DFT results

r²SCAN gives TiAlO3 (Pnma) (under biaxial strain of +4.5% in the (001) plane) a d_max from Ti to its first coordination shell of 2.259 Å and an εzz (z normal to the (001) plane) of -2.585 %.
r²SCAN gives Ti3MoSi4 (Pmmm) (under biaxial strain of -1.5% in the (001) plane) a d_max from Ti to its first coordination shell of 2.875 Å and an εzz (z normal to the (001) plane) of 1.557 %.
GGA-PBEsol gives TaCo6Ti5 (Cmmm) (under 5 GPa pressure) a d_max from Ti to its first coordination shell of 2.572 Å and a volumetric strain of -2.553 %.
r²SCAN gives Zr2TiMoN4 (P2/m) (+1.5% biaxial strain in the (100) plane) a d_max from Ti to its first coordination shell of 2.186 Å and an εzz (z normal to the (100) plane) of -1.248 %.
r²SCAN predicts that Na2ScTiO4 (P2/m) (under biaxial strain of +2.4% in the (001) plane) has a d_max from Ti to its first coordination shell of 2.117 Å and an εzz (z normal to the (001) plane) of -1.559 %.
r2SCAN+D3(BJ) predicts that TiPtTe4 (P2/m) (at 2 GPa) has a d_max from Ti to its first coordination shell of 2.766 Å and a volumetric strain of -4.725 %.
r²SCAN predicts that Ti8CdCu3 (C2/m) ([001] axis strained uniaxially by +2.4%) has a d_max from Ti to its first coordination shell of 3.002 Å and a mean transverse normal strain of -0.952 %.
r2SCAN+D3(BJ) gives TiSnSSe3 (Cm) (under biaxial strain of -1% in the (100) plane) a d_max from Ti to its first coordination shell of 2.622 Å and an εzz (z normal to the (100) plane) of 0.961 %.
r²SCAN gives TiNb11 (Immm) (under 8 GPa pressure) a d_max from Ti to its first coordination shell of 2.827 Å and a volumetric strain of -4.264 %.
r²SCAN predicts that Ti5Cu6Al (Immm) (under biaxial strain of -0.8% in the (010) plane) has a d_max from Ti to its first coordination shell of 3.263 Å and an εzz (z normal to the (010) plane) of 1.050 %.
r²SCAN predicts that cadmium titanate (Pnma) ([001] axis strained uniaxially by -1.6%) has a d_max from Ti to its first coordination shell of 1.981 Å and a mean transverse normal strain of 0.494 %.
r²SCAN gives CoTi2S4 (C2/m) (at 2 GPa) a d_max from Ti to its first coordination shell of 2.470 Å and a volumetric strain of -1.800 %.
r²SCAN predicts that HfTi4N5 (Immm) (-0.5% uniaxial strain along [010]) has a d_max from Ti to its first coordination shell of 2.206 Å and a mean transverse normal strain of 0.089 %.
HSE predicts that ordered Zr0.75Ti0.25Se2 (Cmmm) has a d_max from Ti to its first coordination shell of 2.673 Å.
r²SCAN predicts that ordered Ti4Si0.5Ge0.5C2S (Imm2) (under 16 GPa pressure) has a d_max from Ti to its first coordination shell of 2.106 Å and a volumetric strain of -7.426 %.
rev-vdW-DF2 predicts that VTiNbS6 (Cm) ([010] axis strained uniaxially by -2.25%) has a d_max from Ti to its first coordination shell of 2.485 Å and a mean transverse normal strain of 0.548 %.
r²SCAN predicts that ordered Zr0.5Ti0.5TaN2 (Pmm2) (under biaxial strain of -1% in the (001) plane) has a d_max from Ti to its first coordination shell of 2.249 Å and an εzz (z normal to the (001) plane) of 0.597 %.
r²SCAN gives Ti3V2Hf3 (Immm) (at 4 GPa) a d_max from Ti to its first coordination shell of 3.509 Å and a volumetric strain of -3.169 %.
r²SCAN gives Ti6C5S (C2/m) (under 3 GPa pressure) a d_max from Ti to its first coordination shell of 2.365 Å and a volumetric strain of -1.270 %.
r²SCAN predicts that TiW2Al6 (C222) has a d_max from Ti to its first coordination shell of 2.843 Å.
r²SCAN predicts that Ti6NbAl5 (Cmmm) (+1.6% biaxial strain in the (010) plane) has a d_max from Ti to its first coordination shell of 3.405 Å and an εzz (z normal to the (010) plane) of -1.020 %.